Calculated properties

At the PBEsol level, trigonal Cr₂MoN₄V in P3m1 (biaxially strained by +0.8% in the (0001) plane) shows a lowest zone-centre optic mode frequency (negative when imaginary) of 161.3 cm⁻¹. At the PBEsol level, BaAgSi6 in P4/mmm (on the lattice of BaAgGa6) shows a mean nearest-neighbour distance of 2.634 Å and a ⟨d⟩ from the Si site to its 5 NNs of 2.580 Å. According to LDA (VWN), alpha-titanium in P6₃/mmc (biaxially strained by +2.4% in the (10-10) plane, cell otherwise fixed) has a N(E) within ~0.2 eV of EF of 1.293 states/eV per atom and a mean carrier speed at the Fermi energy of 2.467 10⁵ m/s. According to HISS, monoclinic CdMg₂Se₄Te₂Zn₃ in Cm has an electron band mass of 0.15 m₀.